Compound & System & Method & Remark & Overall reaction energy per atom removed [eV] \\
\hline
five-coordinate site of GaF3(01-12) & reaction Ga* + 3 F* + 2 THF(g) → Ga vacancy + GaF3(THF)2(g) at a top Ga atom (originally bonded to 5 F), cell area 2.01 nm² & HSE06-D3(BJ)//r2SCAN+rVV10 & not checked against measurements & 2.17 \\
fluorinated monoclinic ZrO2(-111), with 18.0 F per nm² & reaction Zr* + 4 F* + 4 Hacac(g) → Zr vacancy + Zr(acac)4(g) + 4 HF(g) at a top Zr atom (originally bonded to 6 F; already out on the surface, 6.4 Å from its lattice site), in a rebuilt form of the surface, 1.33 nm² cell & r2SCAN+rVV10 & this method missed its lab check on which materials etch; the surface has many rebuilt forms, and lower ones may exist; the surface is metastable, as it has a lower form & 2.60 \\
HfF4 (100) & reaction Hf* + 4 F* + 3 Htfac(g) → Hf vacancy + HfF(tfac)3(g) + 3 HF(g) (tfac = trifluoroacetylacetonate) at a top Hf atom (originally bonded to 6 F), cell area 1.52 nm² & HSE06-D3(BJ)//r2SCAN+rVV10 & r2SCAN+rVV10 missed its lab check on which materials etch & 2.85 \\
InF3(01-12) & reaction In* + 3 F* + 2 Hacnac(g) → In vacancy + InF(acnac)2(g) + 2 HF(g) (acnac = 4-iminopent-2-en-2-olate) at a top In atom (originally bonded to 6 F), 1.17 nm² cell & rev-vdW-DF2//r2SCAN+rVV10 & r2SCAN+rVV10 missed its lab check on which materials etch & 3.26 \\
6-fold site of α-AlF3(01-12) & reaction Al* + 3 F* + 2 Al(CH3)3(g) → Al vacancy + 3 AlF(CH3)2(g) at a top Al atom (originally bonded to 6 F), cell area 1.92 nm² & rev-vdW-DF2//r2SCAN+rVV10 & r2SCAN+rVV10 missed its lab check on which materials etch & 4.24 \\